Calculated properties

With r²SCAN+rVV10, we obtain for La₂MgRu (Cmcm) an interlayer spacing in the crystal of 7.92 Å and a minimum interlayer atom–atom distance of 3.63 Å.